With HSE06-D3(BJ)//r2SCAN+rVV10, we obtain for the reaction O-Zr(C5H5)(NMe2)2* + H → O-Zr(C5H5)(NMe2)* + HNMe2 (ligand's removal by a hydrogen atom; following O-H* + ZrCp(NMe2)3 → O-Zr(C5H5)(NMe2)2* + HNMe2; the grafted Zr is bonded to one O of the surface) on α-cristobalite SiO2(101) with 4.9 single silanols per nm² (1.63 nm² cell) (remark: not checked against measurements) a reaction energy (from the separated reactants to the separated products, at the best site found) of -0.67 eV. Calculations on CH2C(CH2)OH(a) → CH2C(CH2)O(a) + H(a) on the Ir(111) facet with rev-vdW-DF2 (remark: not checked against measurements) yield a reaction energy (each species adsorbed separately) of -0.40 eV. Calculations on the reaction Al(N(CH3)2)3* + RhCl3* → Al(N(CH3)2)3Cl* + RhCl2* on Al/Rh-terminated RhAl(110) with optB88-vdW//rev-vdW-DF2 (remark: this method puts whole depositions too far uphill) yield a reaction energy (each species adsorbed separately) of -0.71 eV. With r2SCAN+rVV10, we obtain for the reaction [C2H3O2]* + Ti(NMe2)4 → NMe2* + [C2H3O2]Ti(NMe2)3* (Ti(NMe2)4 = tetrakis(dimethylamido)titanium) at a full inhibitor layer of acetic acid (bound by AcOH → C2H3O2* + ½ H2; 7.6 per nm²), less one molecule per cell, on bare Ru(0001) (1.57 nm² cell) (remark: not checked against measurements; a chelated product may be lower; a product has no bond to the surface, and might desorb) a reaction energy (from the separated reactants to the adsorbed products) of 0.17 eV. With rev-vdW-DF2, we obtain for SiH2OC(CH3)(CHC(CH3)(O))* → SiHOC(CH3)(CHC(CH3)(O))* + H* on Co/Si-terminated CoSi(100) (remark: not checked against measurements) a reaction energy (each species adsorbed separately) of 0.46 eV. With RPBE//rev-vdW-DF2, we obtain for the reaction Ni(dmap)* → Ni(CH3N(CH3)CH2C(CH3)O)* + H* on Al/Ni-terminated NiAl(110) (dmap: 1-dimethylamino-2-propoxide) (remark: this method puts whole depositions too far uphill) a reaction energy (each species adsorbed separately) of 0.80 eV. Calculations on the fragmentation of adsorbed CH2CH into CH2 and CH adspecies on Si-terminated Mo3Si(110) with r2SCAN+rVV10//rev-vdW-DF2 (remark: not checked against measurements) yield a reaction energy (each species adsorbed separately) of 0.43 eV. Calculations on the reaction [S]* + HfCp2Me2 → Me* + [S]Hf(C5H5)2Me* (HfCp2Me2 = bis(cyclopentadienyl)dimethylhafnium) at a full inhibitor layer of butanethiol (bound by BuSH → C4H9* + S* + ½ H2; 2.7 per nm²) on bare W(110) (1.48 nm² cell) with rev-vdW-DF2//r2SCAN+rVV10 (remark: not checked against measurements; the separated products may be too high) yield a reaction energy (from the separated reactants to the separated products) of 3.47 eV.